Relaxed structures from a DFT study of interstitial H in amorphous In-Mg oxide (In:Mg = 5:1)

They can include metastable forms and reference structures, such as a clean host or a free molecule. Learned potentials proposed many of the starting structures, and made any amorphous part.

A periodic cell (HIn50Mg10O85, charge -1), relaxed in HSE06:
146
Lattice="12.4123 0 0 0 12.4123 0 0 0 12.4123" pbc="T T T"
In 11.51 2.394 0.076
Mg 2.179 5.29 0.185
O 5.38 9.856 0.238
H 8.728 0.439 0.457
O 5.031 2.796 0.464
O 6.377 12.377 0.544
Mg 9.398 7.982 0.773
In 3.664 11.036 0.797
O 6.924 4.792 0.885
In 10.156 11.567 0.878
In 3.001 2.227 1.02
O 0.002 11.392 1.062
O 3.793 5.854 1.16
O 9.581 5.897 1.229
In 5.71 6.629 1.308
O 0.877 1.917 1.408
O 7.537 7.808 1.563
In 8.926 3.633 1.679
In 0.06 9.306 1.676
O 10.356 9.486 1.749
O 2.156 9.704 1.656
O 11.062 3.489 1.839
In 11.628 5.676 1.785
O 8.004 10.682 2.027
O 1.256 4.932 2.053
In 6.309 9.525 2.143
In 7.679 0.324 2.226
O 7.451 2.361 2.331
O 3.02 0.369 2.375
In 5.759 3.609 2.373
In 0.983 0.081 2.559
O 9.864 0.289 2.649
O 4.636 10.648 2.617
O 12.163 7.484 2.659
O 3.643 3.385 2.796
Mg 8.245 6.253 2.778
O 4.871 7.95 2.854
In 3.01 5.655 3.016
In 0.432 3.276 3.162
O 6.282 5.632 3.253
In 3.212 9.127 3.333
In 9.071 9.403 3.404
O 8.765 4.532 3.694
O 9.317 7.424 3.914
O 12.403 1.386 3.988
O 0.336 11.011 4.004
In 4.329 12.129 3.96
O 11.689 4.97 4.076
O 2.121 7.465 4.081
O 7.008 9.259 4.226
In 10.897 12.145 4.295
O 6.499 12.327 4.28
Mg 5.962 7.535 4.471
O 5.795 3.067 4.624
In 12.392 6.886 4.628
In 3.677 3.186 4.945
O 3.667 5.327 4.904
O 3.268 10.524 4.937
O 9.586 10.665 4.955
O 1.495 3.331 5.184
In 10.126 4.099 5.215
In 7.149 4.511 5.18
O 3.865 1.109 5.313
In 6.665 1.445 5.72
O 7.054 6.498 5.715
In 7.431 10.671 5.725
O 8.375 2.707 5.796
In 1.419 10.741 5.845
In 3.003 7.043 5.993
In 9.068 7.318 5.955
O 11.25 7.973 6.03
In 0.282 1.778 6.099
O 4.869 8.046 6.122
O 11.063 0.284 6.236
O 1.026 6.26 6.511
O 11.028 2.964 6.655
O 9.427 5.426 6.668
O 8.586 9.118 6.723
O 7.941 0.032 6.868
O 1.446 0.203 6.88
O 2.193 8.874 6.87
Mg 10.307 10.108 6.851
O 3.576 3.156 7.111
In 9.513 1.374 7.163
In 1.859 4.387 7.179
O 12.276 10.283 7.23
In 3.481 0.955 7.355
In 4.295 9.599 7.449
O 6.594 4.471 7.539
In 5.819 6.516 7.451
In 0.311 8.161 7.49
O 6.267 10.424 7.548
O 5.669 1.327 7.578
O 3.784 5.934 7.618
O 0.83 2.704 8.06
O 3.432 11.358 8.105
In 8.53 4.835 8.456
O 7.469 7.198 8.535
Mg 7.813 9.304 8.48
In 0.156 11.946 8.55
In 5.217 3.165 8.589
Mg 6.613 12.24 8.574
O 10.875 0.734 8.847
O 9.124 2.813 8.813
In 11.27 2.99 8.911
O 9.773 10.099 8.891
O 4.291 8.179 9.124
O 1.754 4.892 9.246
O 3.655 1.727 9.43
O 10.692 5.066 9.474
O 12.404 7.799 9.476
In 3.433 6.213 9.657
O 4.809 4.729 9.959
O 8.056 0.16 10.052
O 1.351 0.41 10.117
In 1.85 2.636 10.083
Mg 9.875 11.881 10.072
In 3.31 11.979 10.105
In 0.169 5.795 10.21
O 12.398 10.533 10.242
O 7 9.358 10.338
O 5.445 11.877 10.266
O 6.487 2.559 10.409
Mg 8.411 2.079 10.527
O 7.926 5.176 10.496
In 10.708 9.126 10.519
In 7.481 7.269 10.62
O 12.288 3.043 10.701
In 4.94 8.97 10.893
In 1.322 8.83 10.953
O 2.992 10.058 11.147
O 2.088 6.814 11.159
O 9.463 7.501 11.266
In 6.069 4.314 11.504
In 9.838 5.26 11.488
In 7.296 11.133 11.515
In 5.421 1.169 11.59
O 5.663 7.013 11.599
O 9.417 10.526 11.608
Mg 0.272 11.983 11.566
O 10.996 0.508 11.746
O 2.421 3.507 11.884
O 9.433 3.187 12.019
O 3.436 0.398 12.124
O 11.891 5.483 12.112
O 12.098 8.593 12.148

A periodic cell (HIn50Mg10O85, charge -1), relaxed in r2SCAN:
146
Lattice="12.4123 0 0 0 12.4123 0 0 0 12.4123" pbc="T T T"
In 11.497 2.365 0.07
H 8.671 3.256 0.18
Mg 1.752 5.27 0.197
O 5.105 9.422 0.241
O 6.869 12.398 0.43
Mg 9.647 8.088 0.584
O 5.17 2.635 0.667
In 4.929 7.124 0.722
In 3.601 10.859 0.822
O 7.974 3.532 0.855
O 7.55 7.867 0.851
In 10.3 11.421 0.926
O 0.146 11.317 1.016
In 3.058 2.264 1.106
O 6.058 5.385 1.147
O 9.665 6.105 1.072
O 3.083 6.393 1.103
O 0.875 1.863 1.408
In 0.217 9.216 1.716
O 10.999 3.459 1.82
In 11.539 5.632 1.837
O 10.495 9.476 1.808
O 2.264 9.666 1.916
O 8.143 10.598 1.911
In 6.424 9.409 1.96
O 1.164 4.829 2.139
Mg 7.921 6.183 2.064
In 7.569 0.093 2.447
O 3.049 0.419 2.412
O 9.781 0.403 2.446
In 5.894 3.593 2.53
In 1.02 0.044 2.557
O 4.791 10.633 2.589
In 8.992 3.166 2.705
O 12.127 7.445 2.667
O 3.703 3.522 2.809
O 5.074 7.796 2.769
O 7.246 1.986 3.029
In 2.924 5.672 2.991
In 0.342 3.225 3.184
O 7.542 4.76 3.43
In 9.153 9.299 3.391
In 3.46 9.05 3.575
O 8.899 7.274 3.678
O 0.213 10.996 3.925
In 4.324 12.143 3.935
O 12.381 1.335 4.014
O 11.624 4.97 4.066
O 2.105 7.473 4.116
O 7.061 9.324 4.085
In 10.818 12.25 4.201
O 6.448 12.168 4.4
Mg 6.043 7.724 4.501
In 0.09 6.789 4.606
O 9.528 10.746 4.816
O 5.726 3.274 4.851
O 3.71 5.406 4.873
In 3.648 3.272 4.992
O 3.217 10.688 4.98
O 1.476 3.321 5.214
In 10.108 3.935 5.194
O 4.049 1.178 5.327
In 7.151 4.578 5.597
O 4.553 8.391 5.554
In 6.556 1.47 5.654
In 7.419 10.667 5.681
O 8.284 2.683 5.843
In 9.047 7.292 5.779
In 1.277 10.737 5.756
O 6.833 6.657 5.863
O 11.19 7.828 5.865
In 0.241 1.778 6.146
In 3.007 7.03 6.063
O 10.955 0.24 6.215
O 9.167 5.338 6.492
O 1.038 6.229 6.585
O 8.655 9.114 6.63
O 1.444 0.19 6.831
O 11.034 2.974 6.756
O 2.077 8.924 6.801
Mg 10.185 10.487 6.837
O 7.99 12.398 6.865
In 4.235 9.788 7.127
In 9.457 1.424 7.191
O 3.59 3.186 7.194
O 12.155 10.315 7.184
In 1.823 4.349 7.261
In 3.508 1.013 7.357
In 0.18 8.195 7.375
O 6.285 10.402 7.472
O 5.718 1.339 7.641
O 3.862 6.01 7.721
In 5.859 6.687 7.745
O 6.605 4.586 7.761
O 0.851 2.641 8.105
O 3.473 11.447 8.124
Mg 7.912 9.219 8.44
In 0.219 11.989 8.531
Mg 6.678 12.191 8.492
In 8.576 5.027 8.604
O 9.086 2.919 8.731
In 5.291 3.15 8.732
O 7.68 7.145 8.707
O 4.602 8.364 8.682
O 9.71 10.213 8.849
O 10.909 0.769 8.857
In 11.254 2.984 9.012
O 1.835 4.831 9.328
O 12.308 7.859 9.381
O 3.719 1.708 9.518
O 10.708 5.119 9.452
In 3.601 6.141 9.832
O 8.139 0.154 9.962
In 1.936 2.693 10.148
In 0.202 5.874 10.13
Mg 9.985 11.902 10.07
In 3.323 12.05 10.134
O 1.363 0.435 10.166
O 4.851 4.562 10.216
O 12.345 10.588 10.187
In 10.715 9.106 10.347
O 7.115 9.345 10.312
O 5.5 11.64 10.322
Mg 8.45 2.079 10.374
O 6.54 2.478 10.523
In 4.978 9.316 10.503
O 12.385 3.006 10.734
O 7.892 5.228 10.762
In 7.471 7.325 10.933
In 1.278 8.877 10.857
O 2.034 6.916 10.965
O 5.271 7.175 11.057
O 9.596 7.501 11.099
O 2.96 10.094 11.052
In 7.501 11.094 11.366
O 9.729 3.091 11.524
In 9.924 5.221 11.547
O 9.522 10.489 11.626
Mg 0.271 11.992 11.565
In 5.53 1.074 11.696
O 10.918 0.421 11.827
In 6.235 4.189 11.812
O 2.492 3.548 11.992
O 12.111 5.466 12.127
O 12.103 8.636 12.142
O 3.59 0.291 12.201

A periodic cell (HIn50Mg10O85, charge -1), relaxed in HSE06:
146
Lattice="12.4123 0 0 0 12.4123 0 0 0 12.4123" pbc="T T T"
In 11.459 2.368 0.093
Mg 1.734 5.189 0.223
O 5.088 9.395 0.245
H 8.652 3.449 0.304
O 6.922 12.392 0.421
Mg 9.579 8.064 0.615
O 5.179 2.617 0.659
In 4.861 7.138 0.695
O 7.511 7.795 0.825
In 3.61 10.844 0.828
In 10.334 11.393 0.924
O 8.023 3.835 0.984
O 0.158 11.307 1.024
In 3.06 2.232 1.115
O 5.931 5.369 1.064
O 9.701 6.115 1.051
O 3.039 6.373 1.09
O 0.881 1.847 1.425
In 0.231 9.183 1.656
O 11.012 3.464 1.835
In 11.546 5.627 1.846
Mg 7.83 5.945 1.8
O 10.501 9.448 1.785
O 2.268 9.657 1.906
O 8.116 10.548 1.927
In 6.416 9.364 1.973
O 1.167 4.794 2.149
In 7.61 0.07 2.445
O 3.047 0.396 2.417
O 9.803 0.302 2.469
In 5.88 3.567 2.517
In 1.018 0.044 2.566
O 12.189 7.429 2.637
O 4.8 10.626 2.587
In 8.986 3.249 2.82
O 3.712 3.494 2.802
O 5.046 7.795 2.753
O 7.297 1.994 2.915
In 2.909 5.659 2.98
In 0.326 3.216 3.193
O 7.39 4.833 3.426
In 9.172 9.286 3.397
In 3.453 9.046 3.574
O 9.064 7.289 3.746
In 4.334 12.131 3.935
O 12.367 1.34 4.019
O 0.241 11.033 3.968
O 11.67 4.987 4.087
O 2.115 7.462 4.115
O 7.073 9.284 4.097
In 10.836 12.224 4.227
O 6.467 12.187 4.388
Mg 6.039 7.683 4.483
In 0.091 6.816 4.596
O 3.696 5.383 4.848
O 9.539 10.726 4.832
O 5.727 3.216 4.852
In 3.648 3.253 4.984
O 3.223 10.68 4.969
O 1.48 3.295 5.226
In 10.122 3.994 5.22
O 4.019 1.155 5.325
O 4.552 8.382 5.541
In 7.123 4.571 5.585
In 6.564 1.452 5.691
In 7.441 10.658 5.671
In 9.066 7.303 5.803
In 1.304 10.755 5.781
O 8.247 2.697 5.886
O 6.827 6.644 5.87
O 11.234 7.829 5.894
In 3.02 7.017 6.045
In 0.225 1.78 6.146
O 10.943 0.27 6.217
O 9.166 5.36 6.528
O 1.072 6.226 6.585
O 8.662 9.112 6.658
O 11.026 2.985 6.754
O 2.09 8.93 6.793
O 7.984 0.006 6.856
O 1.432 0.205 6.851
Mg 10.199 10.457 6.86
In 4.256 9.786 7.117
In 9.451 1.444 7.193
O 3.577 3.191 7.18
O 12.175 10.33 7.192
In 3.497 1.011 7.349
In 1.809 4.341 7.259
In 0.213 8.205 7.374
O 6.294 10.422 7.44
O 5.702 1.341 7.648
O 3.881 6.04 7.716
In 5.871 6.696 7.74
O 6.594 4.585 7.766
O 0.828 2.657 8.109
O 3.494 11.45 8.11
Mg 7.913 9.222 8.453
In 0.211 12.003 8.541
Mg 6.678 12.197 8.483
In 8.557 5.021 8.609
In 5.266 3.148 8.709
O 7.671 7.142 8.72
O 4.654 8.391 8.661
O 9.107 2.932 8.76
O 10.912 0.778 8.853
O 9.713 10.213 8.868
In 11.26 2.997 9.013
O 1.808 4.829 9.331
O 12.296 7.881 9.363
O 3.681 1.712 9.485
O 10.724 5.124 9.481
In 3.585 6.139 9.8
O 8.145 0.177 9.958
In 0.214 5.922 10.14
Mg 9.989 11.918 10.066
In 3.344 12.06 10.122
O 1.379 0.419 10.168
In 1.907 2.681 10.15
O 4.806 4.549 10.179
O 12.34 10.609 10.184
O 7.109 9.352 10.325
O 5.515 11.656 10.324
Mg 8.444 2.106 10.401
In 10.715 9.118 10.37
O 6.524 2.484 10.544
In 4.98 9.308 10.5
O 12.355 2.947 10.75
O 7.879 5.233 10.766
In 1.293 8.921 10.796
O 2.053 6.979 10.882
In 7.459 7.325 10.928
O 5.252 7.171 11.037
O 2.983 10.103 11.018
O 9.582 7.527 11.112
In 7.521 11.108 11.34
In 9.935 5.231 11.536
O 9.666 3.112 11.613
O 9.528 10.517 11.623
Mg 0.272 12.008 11.57
In 5.559 1.052 11.72
In 6.153 4.203 11.761
O 10.923 0.425 11.855
O 2.492 3.495 11.994
O 12.141 5.463 12.121
O 12.151 8.656 12.094
O 3.625 0.265 12.206
